{"compound": "monoclinic NbNaO₃", "space_group": "No. 6", "method": "PBEsol", "min. NN distance for Nb [Å]": 1.857}
{"compound": "monoclinic NbLiO₃", "space_group": "No. 12", "method": "LDA", "min. NN distance for Nb [Å]": 1.936}
{"compound": "tetragonal NbTaK₂O₆", "space_group": "No. 123", "method": "PBEsol", "remark": "doubtful", "min. NN distance for Nb [Å]": 1.992}
{"compound": "NbAs2", "space_group": "C2/m", "system": "started as C2/m", "method": "PBEsol", "min. NN distance for Nb [Å]": 2.648}
{"compound": "monoclinic NbYO₄", "method": "PBE", "min. NN distance for Nb [Å]": 1.862}
{"compound": "R-Nb2O5", "space_group": "C2/m", "method": "PBE+D3(BJ)", "min. NN distance for Nb [Å]": 1.785}